Simulation summary

HSE06 ΔSCF on r²SCAN+rVV10 geometries predicts that a surface In atom (bonded to 4 O, and to F of the adsorbate; 1.2 Å below the adsorbate-free surface's top heavy atom) beside intact adsorbed SiF4 on bare amorphous InGaZnO4 (coverage 0.86 per nm²) (remark: its lab check passed, but had no case like this; one small patch, and a learned potential made the glass) has an In 3d5/2 chemical shift referenced to the substrate's own In 3d5/2 line of 0.50 eV.

LAK ΔSCF on r²SCAN geometries gives a Ga atom (neighbours O at 1.79, 1.83, 1.84 and 1.91 Å; nearest metal Ga at 3.03 Å) in amorphous 1:3:6 indium-gallium-zinc oxide (melt-quench model no. 3, without defects) (remark: not checked against measurements; a learned potential made the glass) a Ga 2p core-level binding energy shift relative to the Ga average in the defect-free film of -0.15 eV.